Calculated properties

According to vdW-DF2, the (001) Au5Zn2 surface [C2/c, no. 15] (thickness t = 7.3 Å) (remark: doubtful) has a density of states within about 0.2 eV of the Fermi level of 0.285 states/eV per atom.
At the r²SCAN level, the (110) HfRhCuZn surface [F-43m, no. 216] (thickness t = 6.6 Å) shows a density of states within about 0.2 eV of the Fermi level of 0.643 states/eV per atom.
According to HSE06, the (100) TaNbNi surface [Fddd, no. 70] (thickness t = 7.5 Å) has a density of states within about 0.2 eV of the Fermi level of 0.756 states/eV per atom.
At the PBEsol level, the (110) Pd3Se surface [Cmcm, no. 63] (thickness t = 4.5 Å) shows a density of states within about 0.2 eV of the Fermi level of 1.184 states/eV per atom.
According to r2SCAN+SOC, the (110) PdCuAl2 surface [Fm-3m, no. 225] (thickness t = 10.6 Å) (remark: doubtful) has a density of states within about 0.2 eV of the Fermi level of 0.284 states/eV per atom.
At the LDA level, a (11-20) slab of Au2InSn (thickness ≈ 8 Å, indices referred to the ordered cell, Bi substituted for the outermost In) shows a density of states within about 0.2 eV of the Fermi level of 0.437 states/eV per atom.
At the r²SCAN level, a (001) slab of Mg3PdIn (thickness ≈ 9 Å, indices referred to the ordered cell, Tl substituted for the outermost In) (remark: doubtful) shows a density of states within about 0.2 eV of the Fermi level of 0.504 states/eV per atom.
According to HSE06, MgPt2Ni [I4/mmm, no. 139] has a density of states within about 0.2 eV of the Fermi level of 0.228 states/eV per atom, a spin polarisation near the Fermi level of -7.31 % and a largest spin moment on one atom of 1.347 μB.
At the HSE06 level, the (100) Ir4Ni surface [I4/m, no. 87] (thickness t = 14.9 Å) shows a density of states within about 0.2 eV of the Fermi level of 0.897 states/eV per atom.
According to TM, Au2Sb [P6_3/mmc, no. 194] has a density of states within about 0.2 eV of the Fermi level of 0.348 states/eV per atom.
At the HSEsol level, Ta2MoN3 [P-62m, no. 189] shows a density of states within about 0.2 eV of the Fermi level of 0.529 states/eV per atom.
According to r2SCAN+rVV10, the (101) Hf5Ru4Ni surface [P4/mmm, no. 123] (thickness t = 12.5 Å) (remark: doubtful: the cells may differ in a second way, such as a distortion that only some of them made, so their differences needn't come from the stated change) has a density of states within about 0.2 eV of the Fermi level of 0.544 states/eV per atom.
At the N12 level, the (010) TiTaMo3 surface [Fmm2, no. 42] (thickness t = 4.5 Å) shows a density of states within about 0.2 eV of the Fermi level of 1.115 states/eV per atom.
According to PBEsol+D3(BJ), the (001) MgLa2 surface [Cmcm, no. 63] (thickness t = 8.6 Å) (remark: doubtful: the cells may differ in a second way, such as a distortion that only some of them made, so their differences needn't come from the stated change) has a density of states within about 0.2 eV of the Fermi level of 1.692 states/eV per atom.
According to r²SCAN, the (10-10) Ba6Pt2Au surface [P-31m, no. 162] (thickness t = 6.8 Å) has a density of states within about 0.2 eV of the Fermi level of 0.772 states/eV per atom.
At the mBEEF level, a (100) slab of BaRhPdSb2 (thickness ≈ 9 Å, indices referred to the ordered cell, Ir substituted for the outermost Rh) shows a density of states within about 0.2 eV of the Fermi level of 0.664 states/eV per atom.
At the r2SCAN+SOC level, TiNb2Mo6 [P-1, no. 2] shows a density of states within about 0.2 eV of the Fermi level of 0.636 states/eV per atom.
At the PBEsol level, a (001) slab of neodymium monotelluride (NdTe) (t ≈ 10 Å, outermost Nd atoms replaced with La) (remark: doubtful) shows a density of states within about 0.2 eV of the Fermi level of 1.430 states/eV per atom.
According to rev-vdW-DF2, a (0001) slab of Pt3Ag2 (t ≈ 12 Å, outermost Pt atoms replaced with Ru) has a density of states within about 0.2 eV of the Fermi level of 1.214 states/eV per atom, a spin polarisation near the Fermi level of 11.49 % and a largest spin moment on one atom of 0.941 μB.
According to PBEsol, the (100) surface of SrScIn [P4/nmm] (7.4 Å film) has a density of states within about 0.2 eV of the Fermi level of 1.115 states/eV per atom.
At the r2SCAN+rVV10 level, the (10-10) YSc3Ni4 surface [R-3m, no. 166] (thickness t = 3.8 Å) shows a density of states within about 0.2 eV of the Fermi level of 0.763 states/eV per atom.
At the PBEsol+SOC level, a (101) film of MoSi2 (about 12 Å thick, with As for the outermost Si) shows a density of states within about 0.2 eV of the Fermi level of 0.223 states/eV per atom.
According to PBEsol, the (110) YbAu2 surface [I4/mmm, no. 139] (thickness t = 12.9 Å) (remark: doubtful) has a density of states within about 0.2 eV of the Fermi level of 4.597 states/eV per atom.
At the PBEsol level, La2CoNiO6 [R-3, no. 148] shows a density of states within about 0.2 eV of the Fermi level of 0.638 states/eV per atom and a largest spin moment on one atom of 0.923 μB.
According to PBEsol, Ba4IrCuZn2 [P-6m2, no. 187] has a density of states within about 0.2 eV of the Fermi level of 0.675 states/eV per atom, a shear modulus (Hill average) of 7.02 GPa, a Young's modulus (Hill average) of 18.80 GPa, an elastic constant C11 of 47.03 GPa, an elastic constant C12 of 27.24 GPa and an elastic constant C13 of 7.03 GPa.
According to r²SCAN, Sc5Bi [Cmmm, no. 65] has a density of states within about 0.2 eV of the Fermi level of 1.528 states/eV per atom.
At the BEEF-vdW level, a (11-20) slab of Ba3Au (ca. 14 Å thick) shows a density of states within about 0.2 eV of the Fermi level of 1.263 states/eV per atom.
At the HSE06 level, MnCo4Ga5 [P4/mmm] shows a density of states within about 0.2 eV of the Fermi level of 0.353 states/eV per atom, a spin polarisation near the Fermi level of -24.19 % and a largest spin moment on one atom of 3.504 μB.
At the r²SCAN level, the (100) Pd2In3 surface [P4/mbm, no. 127] (thickness t = 10.9 Å) shows a density of states within about 0.2 eV of the Fermi level of 0.414 states/eV per atom.
At the HSE06 level, the (010) surface of Zr2CrN3 [Immm] (6.7 Å film) shows a density of states within about 0.2 eV of the Fermi level of 0.145 states/eV per atom, a spin polarisation near the Fermi level of -16.07 % and a largest spin moment on one atom of 3.054 μB.
At the PBEsol level, Cs2TcBr4I2 [I4/mmm, no. 139] shows a density of states within about 0.2 eV of the Fermi level of 1.325 states/eV per atom.
At the HISS level, the (001) Mn6Co5Pt surface [Immm, no. 71] (thickness t = 18.2 Å) (remark: doubtful: the cells may be in different spin or electronic states, so their differences needn't come from the stated change) shows a density of states within about 0.2 eV of the Fermi level of 0.364 states/eV per atom and a spin polarisation near the Fermi level of -35.84 %.